Crystal; Symmetry; Case; Theory; Remark; Result
L12 Nb₃Si; -; -; DFT-PBE; -; "N(E) within ~0.2 eV of E_F 0.984 states/eV per atom; Fermi velocity averaged over the Fermi surface 3.018 10⁵ m/s"
Ti3P2Se3; P-62m; -; DFT-r2SCAN; -; N(E) within ~0.2 eV of E_F 0.347 states/eV per atom
cubic Fe₅Pt₃; Im3̄m; in the unit cell of Fe₅Co₃; DFT-PBEsol; -; "N(E) within ~0.2 eV of E_F 1.269 states/eV per atom; spin polarisation of the electronic states near the Fermi level -60.97 %; maximum local spin moment 2.606 μ_B"
trigonal HfZrPtSe₆; P3m1; -; DFT-r2SCAN; -; N(E) within ~0.2 eV of E_F 0.069 states/eV per atom
BaAl4; I4/mmm; -; DFT-PBE; -; N(E) within ~0.2 eV of E_F 0.268 states/eV per atom
rhombohedral InPbS; R3̄m; -; DFT (LDA); -; N(E) within ~0.2 eV of E_F 0.576 states/eV per atom
monoclinic MoReS₄; Pm; -; PBE+D3(BJ); -; N(E) within ~0.2 eV of E_F 0.470 states/eV per atom
cubic FeCo; Pm3̄m; in the unit cell of FePd; PW91; doubtful; "N(E) within ~0.2 eV of E_F 0.587 states/eV per atom; spin polarisation of the electronic states near the Fermi level -42.99 %"
trigonal Ti₂NbN₃; P3̄m1; -; LDA (VWN); -; N(E) within ~0.2 eV of E_F 0.450 states/eV per atom
cubic TcN; F4̄3m; -; vdW-DF2; -; "N(E) within ~0.2 eV of E_F 0.645 states/eV per atom; Fermi velocity averaged over the Fermi surface 1.953 10⁵ m/s; energy relative to the NiAs-type phase -171.5 meV/atom"
AlB2-type YB2; P6/mmm; +1.5% uniaxial strain along [1-100]; rSCAN; -; "N(E) within ~0.2 eV of E_F 0.280 states/eV per atom; Fermi velocity averaged over the Fermi surface 6.565 10⁵ m/s; strain-induced change in total energy 2.833 meV/atom; axial stress under uniaxial loading (tensile positive) 5.027 GPa"
orthorhombic ordered Ba₀.₅Sr₀.₅RuO₃; Amm2; +1% equibiaxial strain in (010); DFT-PBE; -; "N(E) within ~0.2 eV of E_F 0.621 states/eV per atom; strain-induced change in total energy 2.848 meV/atom; average in-plane stress (σ_xx + σ_yy)/2 (tensile > 0) 3.266 GPa"
MoSeTe; -; sheet; DFT-PBEsol; -; N(E) within ~0.2 eV of E_F 0.319 states/eV per atom
tetragonal Ti₄NbN₅; I4/m; +1.5% equibiaxial strain in (001); DFT-PBE; -; "N(E) within ~0.2 eV of E_F 0.411 states/eV per atom; strain-induced change in total energy 8.255 meV/atom; average in-plane stress (σ_xx + σ_yy)/2 (tensile > 0) 8.734 GPa"
TaSi3C4; Cm; -; r2SCAN+SOC; -; N(E) within ~0.2 eV of E_F 0.279 states/eV per atom
tetragonal Fe₆PtNi; P4/mmm; ε_[100] = -1.5%, uniaxial; DFT-PBE; -; "N(E) within ~0.2 eV of E_F 0.865 states/eV per atom; spin polarisation of the electronic states near the Fermi level -59.59 %; maximum local spin moment 2.815 μ_B"